First-principles data

Compound & Space group & Case & Theory & Remark & Result \\
\hline
V₁₅TaIrIn₁₅O₆₄ & P1, triclinic & - & r2SCAN & - & magnetic moment per atom 0.00 μB/atom \\
ScCdCsSe₃ & Cmcm, orthorhombic & - & r2SCAN & - & volume 30.0 Å^3/atom \\
Cu₂LuDyO₄ & R-3m, rhombohedral & - & HSE06 & 4f levels left out & calculated band gap E_g 3.95 eV \\
CdMg₂Te₃ & P4₂/mmc, tetragonal & - & r2SCAN+rVV10 & - & bulk modulus B_0 31 GPa \\
WNb₄BaKO₉ & P4mm, tetragonal & - & r2SCAN & - & formation enthalpy -2.58 eV atom⁻¹ \\
KNbO2 & R-3m & - & r2SCAN & - & formation enthalpy -2.09 eV atom⁻¹ \\
ordered TaCoGe₀.₅Si₀.₅ & P-4m2, tetragonal & - & r2SCAN & - & formation enthalpy -0.54 eV atom⁻¹ \\
NiTaB₂ & Pnma, orthorhombic & (101) surface plane, non-spin-polarized & r2SCAN & - & work function φ 4.54 eV \\
HfMgGd₂O₆ & P2₁/c, monoclinic & - & r2SCAN & - & G 82 GPa; Young's modulus E 211 GPa \\
BSF & P3c1, trigonal & (10-11) surface plane & r2SCAN+rVV10 & perhaps lowered by a distortion & specific surface energy 0.88 J m-2 \\
Pd₂₁Rh₃Y₈ & P4mm, tetragonal & - & r2SCAN & - & magnetic moment per atom 0.00 μB/atom \\
LiNi2Sn2 & P-3m1 & (11-20) surface, no spin & r2SCAN & - & work function φ 4.20 eV \\